First-principles data

HSE gives CaGaCl3 (calcium gallium chloride) in R-3, no. 148 a theoretical band gap of 4.59 eV. r²SCAN gives BaPt5 in P6/mmm a calculated density of 15.90 g/cm³, a decomposition energy (negative if stable) of -90 meV atom⁻¹, an atomisation energy per atom of 5.64 eV per atom and an electronic density of states at the Fermi level N(E_F) of 0.50 per eV per atom. When BaPt5 (P6/mmm) is measured, the density is 16.21 g/cm³ (CaCu5 type, X-ray density, X-ray powder diffraction).